compound, symmetry, system, functional, remark, DFT-RPBE NH3 dissociation barrier starting from the gas-phase molecule [eV], RPBE activation energy for NH3* dissociation [eV], transition-state energy E_TS for dissociative adsorption of NH3 with the RPBE functional [eV]
Sr3Hg2Tl, Cmmm, (010) surface, RPBE, "on (010), N next to Sr, H to Hg and Sr", 0.84, 1.34, 0.842